DFT results

Task: estimate the r2SCAN+rVV10 result for scandium at the germanium position in GeBi2Te4 [R-3m, no. 166] (sublattice concentration 1/4).
Answer: substitution energy -2.6 eV

Task: estimate the WC result for N substituting for O in BaIn2O4 [I41/amd] (1 in 16) (remark: doubtful: it includes the strain energy of another functional's geometry).
Answer: substitution energy 4.4 eV

Task: estimate the DFT (r2SCAN) result for strontium at the indium position (4-fold site) in indium monotelluride (InTe) [I4/mcm, no. 140] (sublattice concentration 1/16) (remark: doubtful).
Answer: substitution energy -1.9 eV

Q: What does r2SCAN+D3(BJ) give for Sn substituting for Sb (site 1 of 4) in Al7P2AsSb4 [R3m] (1 in 16) (remark: doubtful: it includes the strain energy of another functional's geometry)?
A: The substitution energy is 1.2 eV.

Task: estimate the AM05 result for As substituting for Se (site 2 of 9) in a sheet of HfSn4SSe9 (1 in 18) (remark: doubtful: it includes the strain energy of another functional's geometry).
Answer: substitution energy 2.1 eV

Task: estimate the DFT-PBEsol result for aluminum at the gallium position (site 2 of 5) in Ga5As4Sb [Cm, no. 8] (sublattice concentration 1/15) (remark: doubtful).
Answer: substitution energy -0.2 eV

Task: estimate the r2SCAN+SOC result for indium at the silicon position in MgCu2SiS2Se2 [Fmm2, no. 42] (sublattice concentration 1/4) (remark: doubtful: it includes the strain energy of another functional's geometry).
Answer: substitution energy 0.3 eV

Q: What does TM give for palladium at the platinum position (site 2 of 4) in Ca2HfPt7P3 [F222, no. 22] (sublattice concentration 1/14) (remark: doubtful: it includes the strain energy of another functional's geometry)?
A: The substitution energy is 0.2 eV.

Task: estimate the hybrid DFT (HSE06) result for chlorine at the sulfur position (next to 3 Cu and 1 Ge) in copper germanium sulfide (Cu2GeS3) [Imm2, no. 44] (sublattice concentration 1/15).
Answer: substitution energy 0.5 eV

Q: What does DFT (LDA) give for mercury at the aluminum position in YAP (yttrium orthoaluminate) (sublattice concentration 1/8) (remark: doubtful: it includes the strain energy of another functional's geometry)?
A: The substitution energy is 10.6 eV.

Task: estimate the hybrid DFT (HSE06) result for iron at the zinc position in stannite copper zinc germanium selenide (sublattice concentration 1/4) (remark: doubtful: it includes the strain energy of another functional's geometry).
Answer: substitution energy 0.2 eV

Q: What does r2SCAN+SOC give for zirconium at the lanthanum position (next to 4 Cu, 10 Ge and 1 Pt) in La2PtCuGe4 [C2, no. 5] (sublattice concentration 1/8) (remark: doubtful: it includes the strain energy of another functional's geometry)?
A: The substitution energy is 2.4 eV.